First-principles data

Within r2SCAN+D3(BJ), HgPbS2 in R3m (6 GPa) (remark: doubtful) is found to have a shortest distance from S to its first shell of neighbours of 2.684 Å and a longest distance from S to its first shell of neighbours of 2.900 Å.
Within GFN1-xTB (tight binding), NbW3S7Se in P3m1 (remark: without LO-TO splitting) is found to have a highest zone-center phonon frequency of 443 cm-1.
Within HSE06@PBE, ordered Mg0.5Cd0.5Te in P3m1 is found to have a theoretical smallest direct gap of 1.933 eV.
Within PET-MAD-S 1.6 (machine-learned potential), ZrTi2PdSi4 in Pm (+1.5% uniaxial strain along [010]) is found to have an energy relative to the unstrained cell of 1.723 meV/atom and a uniaxial stress, positive in tension of 2.287 GPa.
Within WC, rhombohedral BFO ((0001)-plane biaxial strain: +1.2%) is found to have a hole mass (harmonic mean over directions) of 2.951 m_e and a largest spin moment on one atom of 3.578 μB. In experiments on unstrained BiFeO3 (R3c), the ordered moment is 3.8 μB (for Fe, approximate).
Within DFT-PBE, YZr3 in Pm-3m is found to have a bulk modulus of 73 GPa.
Within DFT (r2SCAN), Ag2AuBi2 in Cmce ((100)-plane biaxial strain: +1.2%) is found to have an energy relative to the unstrained cell of 1.628 meV/atom and a mean in-plane stress, positive in tension of 0.932 GPa.
Within DFT (r2SCAN), Li2MnN2 in P-3m1 (uniaxial [1-100] strain of +0.75%) is found to have a lattice constant a of 3.016 Å, a lattice constant c of 5.287 Å, a density of 3.877 g/cm³, a mean distance to the nearest neighbour of 1.946 Å, a shortest distance from Li to its first shell of neighbours of 1.923 Å and a longest distance from Li to its first shell of neighbours of 1.928 Å.
Within DFT-PBE, SnGe5N8 in F-43m (+0.8% uniaxial strain along [001]) is found to have an energy relative to the unstrained cell of 0.395 meV/atom and a uniaxial stress, positive in tension of 1.692 GPa.
Within MACE-MPA-0+D3(BJ) (machine-learned potential), zinc metatitanate (ZnTiO3) in C2/m is found to have a lowest optical phonon at the zone centre (negative if imaginary) of 41.06 cm⁻¹.
Al5Cu3Ru2 in P4/mmm was studied in SevenNet-l3i5 (machine-learned potential), where its volume equals 13 Å³/atom.
Within DFT (r2SCAN), AsGa2N in R3m is found to have a formation energy of -0.2 eV/atom.